Simulation summary

r2SCAN ΔSCF predicts that La on Hf's site next to Mg on Hf's site in HfZrO4 (Pc) (polar orthorhombic phase, Hf and Zr in alternate (001) planes, charge -1, atom: Mg with 7 O at 1.99 to 2.40 Å, part of the defect) (remark: such values missed their lab check, which had only other elements; the frozen core may make Mg's shifts 10 to 20% too large) has a ΔEB(Mg 2p) relative to Mg_Hf (q = -2) of 0.12 eV, an initial-state Mg 2p binding-energy shift with respect to the Mg_Hf defect with charge -2 of 0.17 eV and a final-state contribution to the Mg 2p core-level shift relative to Mg on the Hf site in charge state -2 of -0.05 eV.

r2SCAN ΔSCF gives the Mg_{Ga}-Si_{Ga} complex in beta-gallia (charge 0, on the Ga site with 6 O at 1.94 to 2.07 Å and the Ga site with 4 O at 1.84 to 1.87 Å, atom: Mg with 6 O at 2.00 to 2.12 Å, part of the defect) (remark: such values missed their lab check, which had only other elements; the frozen core may make Mg's shifts 10 to 20% too large) a ΔEB(Mg 2p) relative to Mg_Ga (q = -1) of 0.54 eV, an initial-state Mg 2p binding-energy shift with respect to the Mg_Ga defect with charge -1 of 0.51 eV and a final-state contribution to the Mg 2p core-level shift relative to Mg on the Ga site in charge state -1 of 0.03 eV.

HSE06 ΔSCF on r2SCAN geometries gives the Mg_{Si}-Li_{i} complex in alpha-quartz silicon(IV) oxide (charge -1, atom: Mg with 4 O at 1.86 to 1.95 Å, part of the defect) (remark: such values missed their lab check, which had only other elements; the frozen core may make Mg's shifts 10 to 20% too large) a ΔEB(Mg 2p) relative to Mg_Si (q = -2) of 1.39 eV.

PBEsol ΔSCF on r2SCAN geometries gives the Mg_{Hf}-Sc_{Hf} complex in monoclinic hafnium dioxide (P2_1/c, No. 14) (charge -1, atom: Mg with 7 O at 2.03 to 2.30 Å, part of the defect) (remark: such values missed their lab check, which had only other elements; the frozen core may make Mg's shifts 10 to 20% too large) a ΔEB(Mg 2p) relative to Mg_Hf (q = -2) of 0.41 eV.